First-principles data

## CsF7PbZr in C2/m
r²SCAN results
density: 5.01 g/cm³
cohesive energy: 4.98 eV/atom

## P2SnSr2 in Pnma
HSE06 results
calculated band gap: 1.19 eV

## MoS2:Nb (45% WS2, [Nb] = 10^20.7 cm⁻³, growth temperature 1100 °C, anion share 1)
VASP (PBEsol with hybrid band edges) results
log10 of the holes per cm³: 20.70
acceptor level: 0.181 eV
log10 of the solubility per cm³: 20.45
supersaturation: 0.199 eV

## phosphorus-doped SiC (dopant concentration 8×10¹⁶/cm³, strain +0.6%)
VASP (PBEsol) results
binding energy: 44.0 meV
rms radius: 2.98 nm
freeze-out temperature: 169 K

## Pd/Ru(0001) surface (T = 250 °C, p = 100 Pa)
RPBE results
remark: counted from water less hydrogen
energy of adsorbed O: 1.86 eV

## spinel sodium wolframate
PBEsol results
formation energy: -2.17 eV per atom
experiment: formation enthalpy -370.2 kcal/mol (298 K)

## lithium aluminum nitride in Ia-3
r²SCAN results
net magnetic moment: 0.00 μB per atom

## europic fluoride in Cmcm
r²SCAN results
formation energy: -3.97 eV per atom
experiment: EuF3 (Pnma): formation enthalpy -1571 kJ/mol (298 K)

## cristobalite-type phosphoryl nitride in I2_12_12_1
r²SCAN results
bulk modulus: 58 GPa
experiment: PON (cristobalite-type, I-42d): bulk modulus 80 GPa (298 K, rough Birch-Murnaghan fit to all P-V data, including above the 12-20 GPa transition, synchrotron X-ray diffraction compression)

## half-Heusler RhSbTi in F-43m, (110)-oriented surface
r2SCAN+rVV10 results
ionization potential: 4.40 eV

## AlP on SiGe3 at −0.5% strain, cation first, with P–Zn pairs
PBEsol results
size of the barrier's strain: 2.13 %

## Rb3KNb4N8 in P212121, Hf on Nb's site
r2SCAN, against HSE06's band edges results
defect's acceptor level, above the valence-band top: 0.26 eV
defect's deepest level, from the nearer band edge: 0.26 eV

## Ge(111) with mixed F/N/OH termination (1/3 ML each) under +1% strain
Our DFT code (LDA) results
remark: counted from the hydrogen-terminated face
added surface stress: 2.99 N/m

## N2ThY in R-3m, (10-17)-oriented surface
r²SCAN results
surface energy: 1.35 J/m²

## CdCu2I4 in C2/m
optB86b-vdW results
net magnetic moment: 0.00 μB per atom

## strontium thioaluminate in Cccm
r2SCAN+U, at the ground state's structure results
estimated depth of Eu²⁺'s 5d level below the conduction band: 1.08 eV